{"formula": "silicon-III", "case": "substitutional Ga, 1/32 substitution", "xc": "r²SCAN", "substitution energy E_sub [eV]": 0.42}
{"formula": "TaWSi4 (tantalum tungsten silicide)", "sg": "Cmmm, No. 65", "case": "(100) face, 9.1 Å thick film", "xc": "GGA-PBE", "work function [eV]": 4.23}